Calculated properties

formula & symmetry & case & theory & remark & formation enthalpy [eV] \\
\hline
ordered Ga0.5Al0.5Te0.125Se0.875 & P3m1, no. 156 & neutral vacancy on the gallium sublattice (VGa) (site 1 of 4), 48-atom supercell, referenced to the pure elements & HSE06+D3(BJ) & doubtful: it includes the strain energy of another functional's geometry & 1.9 \\
HfZrCu6 & Pmm2 & neutral Cu vacancy (site 3 of 4), 32-atom cell, from the pure elements & GGA-PBEsol & - & 1.0 \\
IrNi3Si2 & Pmc21, no. 26 & neutral vacancy on the iridium sublattice (VIr), 24-atom supercell, referenced to the pure elements & SevenNet-l3i5 (machine-learned potential) & - & 1.1 \\
ordered Cd0.4Zn0.6S0.6Se0.4 & Cm, no. 8 & neutral antisite cadmium on the zinc sublattice (CdZn) (site 1 of 3), 30-atom supercell, referenced to the pure elements & HSE06 hybrid DFT & - & 0.2 \\
Y4BiTe3 & I4/mmm, no. 139 & neutral vacancy on the yttrium sublattice (VY) (next to 1 Bi and 5 Te), 40-atom supercell, referenced to the pure elements & r2SCAN meta-GGA & - & 0.4 \\
CaZnSi2N4 & I-4, no. 82 & neutral vacancy on the calcium sublattice (VCa), 40-atom supercell, referenced to the pure elements & GGA-PBEsol & - & 6.4 \\
NbW2MoS8 & Pmm2, no. 25 & neutral vacancy on the tungsten sublattice (VW) (site 1 of 2), 24-atom supercell, referenced to the pure elements & rev-vdW-DF2 & - & 6.2 \\
ordered Cd0.5Hg0.5Te & Pm, no. 6 & neutral vacancy on the mercury sublattice (VHg) (site 2 of 3), 24-atom supercell, referenced to the pure elements & PET-OMAD-S (machine-learned potential) & - & 1.7 \\
ordered Sn0.0625Si0.4375Ge0.5 & P-42m, no. 111 & neutral vacancy on the silicon sublattice (VSi) (site 1 of 4), 32-atom supercell, referenced to the pure elements & r2SCAN meta-GGA & - & 2.7 \\
GaAl2P3 & P3m1, no. 156 & neutral vacancy on the phosphorus sublattice (VP) (next to 1 Al and 3 Ga), 24-atom supercell, referenced to the pure elements & GGA-PBEsol & doubtful & 3.3 \\
Li2BaCaP2 & P-3m1 & neutral Ca vacancy, 54-atom cell, from the pure elements & r2SCAN meta-GGA & - & 3.3 \\
BaAlGeF & P4/nmm, no. 129 & neutral barium self-interstitial (Ba(i)), 32-atom supercell, referenced to the pure elements & r2SCAN+rVV10 & doubtful & 3.3 \\
ferroelectric LiNbO3 & R3c & neutral Nb vacancy, 40-atom cell, from the pure elements & GGA-PBEsol & - & 17.5 \\
AgCuHgSnTe4 & I-4, no. 82 & neutral vacancy on the tin sublattice (VSn), 32-atom supercell, referenced to the pure elements & DFT-LDA & - & 2.1 \\
ScIn2S4 & Imma, no. 74 & neutral interstitial copper (Cu(i)), 28-atom supercell, referenced to the pure elements & r2SCAN meta-GGA & - & 0.3 \\
Zr3NbC4 & Cmmm, no. 65 & neutral interstitial hydrogen (H(i)), 32-atom supercell, referenced to the pure elements & r2SCAN meta-GGA & - & 1.1 \\